Calculated properties

r2SCAN+rVV10 gives La₆Mg₂NO in Fm3̄m, #225 a field gradient Vzz (La) of -20.2 ×10²¹ V/m², a field gradient's asymmetry (La) of 0.00, a quadrupole coupling size (La) of 101 MHz, a highest NQR line (La) of 21.6 MHz, a field gradient Vzz (Mg) of 0.00 ×10²¹ V/m² and a field gradient Vzz (O) of 0.00 ×10²¹ V/m².
r2SCAN+rVV10 predicts that Ba2IrS in P21/m has a field gradient Vzz (S) of -1.27 ×10²¹ V/m², a field gradient's asymmetry (S) of 0.35, a quadrupole coupling size (S) of 2.13 MHz and a highest NQR line (S) of 1.09 MHz.
r2SCAN+rVV10 gives Br₂HSc in P6₃/mmc, #194 a field gradient Vzz (Sc) of 1.62 ×10²¹ V/m², a field gradient's asymmetry (Sc) of 0.00, a quadrupole coupling size (Sc) of 8.62 MHz, a highest NQR line (Sc) of 1.85 MHz, a field gradient Vzz (H) of -0.50 ×10²¹ V/m² and a field gradient's asymmetry (H) of 0.00.
r²SCAN predicts that Am₂FrLiO₄ in Cmcm, #63 has a field gradient Vzz (Fr) of 22.8 ×10²¹ V/m², a field gradient's asymmetry (Fr) of 0.66, a field gradient Vzz (Li) of 0.25 ×10²¹ V/m², a field gradient's asymmetry (Li) of 0.42, a quadrupole coupling size (Li) of 0.238 MHz and a highest NQR line (Li) of 0.123 MHz.
r²SCAN gives YMgSi in Pnma a field gradient Vzz (Y) of -2.06 ×10²¹ V/m², a field gradient's asymmetry (Y) of 0.91, a field gradient Vzz (Mg) of 0.44 ×10²¹ V/m², a field gradient's asymmetry (Mg) of 0.93, a quadrupole coupling size (Mg) of 2.12 MHz and a highest NQR line (Mg) of 0.566 MHz.
r2SCAN+rVV10 gives C₁₀H₈Cl₂CoN₂ in P1̄, #2 a field gradient Vzz (Co) of 9.38 ×10²¹ V/m², a field gradient's asymmetry (Co) of 0.73, a quadrupole coupling size (Co) of 95.3 MHz and a highest NQR line (Co) of 19.3 MHz.
r²SCAN predicts that AlPt₂Zr in P6₃/mmc, #194 has a field gradient Vzz (Zr) of -8.29 ×10²¹ V/m², a field gradient's asymmetry (Zr) of 0.00, a quadrupole coupling size (Zr) of 35.3 MHz, a highest NQR line (Zr) of 10.6 MHz, a field gradient Vzz (Al) of 3.95 ×10²¹ V/m² and a field gradient's asymmetry (Al) of 0.00.
r²SCAN gives Al₇Ba₂Si in P4̄m2, #115 a field gradient Vzz (Ba) of 2.26 ×10²¹ V/m², a field gradient's asymmetry (Ba) of 0.72, a quadrupole coupling size (Ba) of 12.9 MHz, a highest NQR line (Ba) of 6.97 MHz, a field gradient Vzz (Si) of -4.14 ×10²¹ V/m² and a field gradient's asymmetry (Si) of 0.00.
r2SCAN+rVV10 gives Cl₂GeIK in P2₁/m, #11 a field gradient Vzz (K) of 0.79 ×10²¹ V/m², a field gradient's asymmetry (K) of 0.54, a quadrupole coupling size (K) of 1.16 MHz, a highest NQR line (K) of 0.606 MHz, a field gradient Vzz (Ge) of -9.40 ×10²¹ V/m² and a field gradient's asymmetry (Ge) of 0.04.
r²SCAN predicts that Eu2Cu6P5 in I4/mmm has a field gradient Vzz (Eu) of 0.48 ×10²¹ V/m², a field gradient's asymmetry (Eu) of 0.00, a quadrupole coupling size (Eu) of 10.4 MHz and a highest NQR line (Eu) of 3.13 MHz.
r2SCAN+rVV10 predicts that C₁₄H₂₂CoN₄O₁₂ in P1̄, #2 has a field gradient Vzz (Co) of -12.0 ×10²¹ V/m², a field gradient's asymmetry (Co) of 0.11, a quadrupole coupling size (Co) of 122 MHz and a highest NQR line (Co) of 26.0 MHz.
r²SCAN gives Zr2Sb in Pnma a field gradient Vzz (Sb) of 8.15 ×10²¹ V/m², a field gradient's asymmetry (Sb) of 0.35, a quadrupole coupling size (Sb) of 107 MHz and a highest NQR line (Sb) of 31.4 MHz.
r²SCAN gives Au₆Sb₂Sn in Fdd2, #43 a field gradient Vzz (Sn) of 22.4 ×10²¹ V/m², a field gradient's asymmetry (Sn) of 0.57, a field gradient Vzz (Sb) of 7.46 ×10²¹ V/m², a field gradient's asymmetry (Sb) of 0.54, a quadrupole coupling size (Sb) of 97.9 MHz and a highest NQR line (Sb) of 27.9 MHz.
r²SCAN predicts that Ag₃Pd₁₂Sb in P4/mmm, #123 has a field gradient Vzz (Sb) of -3.55 ×10²¹ V/m², a field gradient's asymmetry (Sb) of 0.00, a quadrupole coupling size (Sb) of 46.6 MHz and a highest NQR line (Sb) of 14.0 MHz.
r²SCAN predicts that Ti4AlC2Bi in P-6m2 has a field gradient Vzz (Bi) of -57.8 ×10²¹ V/m², a field gradient's asymmetry (Bi) of 0.00, a quadrupole coupling size (Bi) of 590 MHz and a highest NQR line (Bi) of 98.3 MHz.
r2SCAN+U predicts that CuMg₃₀O₃₂Zn in P4/mmm, #123 has a field gradient Vzz (Cu) of 25.6 ×10²¹ V/m², a field gradient's asymmetry (Cu) of 0.00, a quadrupole coupling size (Cu) of 136 MHz, a highest NQR line (Cu) of 68.0 MHz, a field gradient Vzz (Zn) of 4.29 ×10²¹ V/m² and a field gradient's asymmetry (Zn) of 0.00.